Calculated properties

MgNiRuSn (space group F-43m) by r2SCAN => elastic constant C11 198 GPa, elastic constant C12 130 GPa, elastic constant C44 95.3 GPa
Pt3In7 (space group Im-3m) by r2SCAN => elastic constant C11 180 GPa, elastic constant C12 65.2 GPa, elastic constant C44 43.2 GPa
NaFeS2 (space group C2/m) by r2SCAN+rVV10 (remark: elastically unstable) => elastic constant C46 3.3 GPa
Zr6C2O3N (space group C2/m) by r2SCAN => elastic constant C11 369 GPa, elastic constant C12 133 GPa, elastic constant C13 150 GPa, elastic constant C22 369 GPa, elastic constant C23 151 GPa, elastic constant C33 319 GPa